Computed values

At the r²SCAN level, Ti6AuAs2 in P-62m shows a volume of 16.6 Å³ per atom.